Q: What does HSE06 give for C substituting for Si close to the interface of SiO2 with the polar 4H-SiC surfaces (1.3 Å inside the a-SiO2 layer, measured from interface 2 with the C-face (000-1) of 4H-SiC, site bonded to 4 O atoms) (remark: one site in one model; one charge is only metastable; this method missed its lab check; includes rebonding)?
A: The Franck–Condon level for +1 → 0 above the valence band top of 4H-SiC is 0.92 eV, the E(q = 0, geometry of q = +1) − E(q = 0, relaxed geometry) is 1.02 eV and the ΔQ between the relaxed geometries of charge states +1 and 0 is 6.6 amu^½ Å.